r2SCAN+rVV10 gives BiMgCs in P4/nmm, tetragonal an elongation of the equilibrium crystal habit of 1, a Wulff shape flatness of 2.66, a dominant facet family's share of the equilibrium crystal shape (ECS) area of 53 %, an average surface energy of the equilibrium crystal shape of 0.30 J/m², a nanoparticle formation energy (size 5 nm) of -0.538 eV per atom and a sphericity of the Wulff shape of 0.79.